{"compound": "gas-phase reaction WF6 + Si(OH)(OSiH3)3 → W(OH)F5 + SiF(OSiH3)3", "system": "second reactant: a molecular model of a lone silanol; surface modeled: silica", "method": "PW6B95-D3(BJ)//ωB97X-D3(BJ)", "remark": "not checked against measurements", "enthalpy of reaction at 298 K [kJ/mol]": -27.3}